{"formula": "Ba2Cu3P4", "sg": "Ibam", "case": "structure optimized with r2SCAN, axes chosen so that b > a > c", "xc": "PBEsol + Boltzmann transport with a constant relaxation time", "remark": "the same calculation in r2SCAN missed its lab check on Hall coefficients for a constant mean free path", "ordinary weak-field Hall coefficient at 295 K (negative if electron-like) (field along a) [×10⁻¹⁰ m³/C]": 7.01, "ordinary weak-field Hall coefficient at 295 K (negative if electron-like) (field along b) [×10⁻¹⁰ m³/C]": 9.58, "ordinary weak-field Hall coefficient at 295 K (negative if electron-like) (field along c) [×10⁻¹⁰ m³/C]": 9.45, "ordinary weak-field Hall coefficient at 295 K (negative if electron-like) (averaged over directions) [×10⁻¹⁰ m³/C]": 8.68}
{"formula": "η-MgZn2", "sg": "P63/mmc", "case": "r2SCAN structure", "xc": "PBEsol + Boltzmann transport with a constant mean free path", "remark": "the same calculation in r2SCAN missed its lab check; a component's sign depends on the scattering that is assumed", "ordinary weak-field Hall coefficient at 295 K (negative if electron-like) (field along a) [×10⁻¹⁰ m³/C]": 4.43, "ordinary weak-field Hall coefficient at 295 K (negative if electron-like) (field along c) [×10⁻¹⁰ m³/C]": -1.52, "ordinary weak-field Hall coefficient at 295 K (negative if electron-like) (averaged over directions) [×10⁻¹⁰ m³/C]": 2.45}
{"formula": "Ni2In3", "sg": "P-3m1", "case": "r2SCAN structure", "xc": "r2SCAN + Boltzmann transport with a constant relaxation time", "remark": "this method missed its lab check on Hall coefficients for a constant mean free path", "ordinary weak-field Hall coefficient at 295 K (negative if electron-like) (field along a) [×10⁻¹⁰ m³/C]": 2.90, "ordinary weak-field Hall coefficient at 295 K (negative if electron-like) (field along c) [×10⁻¹⁰ m³/C]": 4.19, "ordinary weak-field Hall coefficient at 295 K (negative if electron-like) (averaged over directions) [×10⁻¹⁰ m³/C]": 3.33}
{"formula": "B1 LaSe", "case": "crystal structure from r2SCAN", "xc": "HSE06 + Boltzmann transport with a constant mean free path", "remark": "the same calculation in r2SCAN missed its lab check; without dispersion, so weakly bound layers or chains may lie too far apart", "ordinary weak-field Hall coefficient at 295 K (negative if electron-like) [×10⁻¹⁰ m³/C]": -2.85}